MACE-MPA-0 (machine-learned potential) predicts that GaAg4Y2Si3 (Amm2, No. 38) has a shear modulus (Hill average) of 43.35 GPa, a Young's modulus (Hill average) of 111.7 GPa, a highest zone-centre vibration of the computed cell of 448.4 cm⁻¹, an energy of mixing from YAg2Si2 and YAg2Ga2 in the I4/mmm structure of -4.498 meV/atom, a Poisson's ratio (Hill average) of 0.288 and a longitudinal speed of sound in a polycrystal of 4.682 km/s.